Formula & Case & Method & Remark & Result \\
\hline
SiMe4 adsorbed on bare Si(100), with buckled dimers (p(2×2)) & coverage 0.85 per nm², intact & r2SCAN+rVV10 & - & shortest nonbonded distance from adsorbate H to surface Si 2.71 Å; largest change in Si-C bond length on adsorption 0.013 Å \\
hydroxylated monoclinic HfO₂(001) surface (7.6 bridging OH/nm²) & Cl atom (in Cl4Ta; bonded to Ta; accepting an H bond from O) of the adsorbed product of the step O-H* + TaCl5 → O-TaCl4* + HCl, coverage 0.95 × 10¹⁴ cm⁻² & PBEsol ΔSCF on r2SCAN+rVV10 geometries & not checked against measurements; the product may have lower forms & core-level Cl 2p3/2 binding-energy shift (relative to Cl bonded to Ta in gaseous TaCl5, the mean over its unlike such atoms) -2.73 eV \\